When a surface Co atom (bonded to 7 Si, and to Si of the adsorbate; 0.5 Å below the adsorbate-free surface's top heavy atom) beside reacted SiH3(NEt2) (split into C4H12NSi (on Co and Si) and H (on Co and Si)) on (111)-oriented CoSi₂ with a bare surface ending in the atomic planes Si, Co, Si (coverage 0.91 per nm²) is calculated with r2SCAN ΔSCF on r2SCAN+rVV10 geometries (remark: its lab check passed, but had no case like this; other products may be lower), the Co 2p3/2 core-level shift with respect to the substrate line is 0.22 eV, the Co 2p3/2 CLS in the initial-state approximation, relative to the substrate peak is 0.26 eV and the Co 2p3/2 final-state shift vs. the substrate line is -0.04 eV.
We ran RPBE ΔSCF on r2SCAN+rVV10 geometries on a surface Co atom (bonded to 9 Co, and to C of the adsorbate; 0.1 Å above the adsorbate-free surface's top heavy atom) beside reacted MgCp2 (split into C5H5Mg (on Co) and C5H5 (on Co)) on bare (0001)-oriented cobalt surface (coverage 1.19 per nm²) (remark: its lab check passed, but had no case like this; other products may be lower; about the mean of a spin-split line) and found that its Co 2p3/2 core-level shift with respect to the substrate line is -0.11 eV.